First-principles data

Within PBEsol+DMFT, D019 V3Sn [P63/mmc, no. 194] is found to have a largest lasting magnetic moment of any d shell in the paramagnetic regime of 0.412 Bohr magnetons, a maximum instantaneous local moment of a d shell of 1.912 Bohr magnetons and a m*/m_band of 1.458.
Within PBEsol, Sr2TiRuO6 [P4/mmm, no. 123] (P4/mmm order with 33% unlike pairs) is found to have a computed bandgap of 0.00 eV.
Within PBEsol, monoclinic NaHO is found to have an average O-site bond length (first coordination sphere) of 0.975 angstrom.
AlMoN2 [Pmma, no. 51] was studied in r2SCAN, where its volume per atom equals 9.4 Å3/atom.
Co6BGa2 [P-62m, no. 189] was studied in PBEsol, where its D(E) averaged from about 0.2 eV below to about 0.2 eV above EF equals 1.298 states/eV per atom, its spin polarisation of the electronic states near the Fermi level equals -58.70 % and its maximum site-projected spin moment equals 1.099 Bohr magnetons.
Within LMBJ, Ba2GaAgO4 [P4/mmm, no. 123] is found to have a direction-averaged hole mass mh (harmonic mean) of 0.845 m_0.
Within PBEsol, Mo4CoNi3Si4 [Pm] (on the lattice of Ti4CoNi3Si4) is found to have a D(E) averaged from about 0.4 eV below to about 0.4 eV above EF of 0.778 states/eV per atom.
Within r2SCAN, CoAg8 [I4/mmm, no. 139] is found to have a net magnetic moment μ of 0.22 Bohr magnetons per atom.
Within SevenNet-l3i5 (machine-learned potential), V5Al2C3 [R-3m, no. 166] (+3% shear strain between [1-100] and [11-20]) is found to have a ΔE vs. the undeformed cell of 2.178 meV per atom and a shearing stress of 2.031 GPa.
Within OFR2, MnCu4Hg5 [P4/mmm, no. 123] (+2.4% biaxial strain in the (001) plane) is found to have a net magnetic moment μ of 0.40 Bohr magnetons per atom.
Within r2SCAN, BaPd2Ga [R-3m, no. 166] (remark: doubtful) is found to have a lattice parameter c of 16.77 angstrom and a shortest center-to-vertex distance in the Ba coordination polyhedron of 3.293 angstrom.
Al5GaSb5As [P1, no. 1] was studied in TASK, where its computed direct gap Eg,dir equals 1.962 eV.
Pb3Ag2Zn2P4 [P-3m1, no. 164] was studied in PBEsol, where its D(E) averaged from about 0.4 eV below to about 0.4 eV above EF equals 0.178 states/eV per atom.
Ca3AsBrCl2 [P4/mmm, no. 123] was studied in PBEsol, where its formation enthalpy equals -2.00 eV per atom.
Zr3Ru3GeSi2 [P-62m, no. 189] was studied in r2SCAN, where its D_calc equals 8.062 g/cm3, its average nearest-neighbor distance equals 2.600 angstrom, its a equals 6.664 angstrom, its lattice parameter c equals 3.779 angstrom and its Zr-site bond length averaged over the 11 nearest neighbours equals 2.904 angstrom.
Within HLE16, NiWO4 [P2/c] (spins up-down-up-down) is found to have a net magnetic moment μ of 0.00 Bohr magnetons per atom.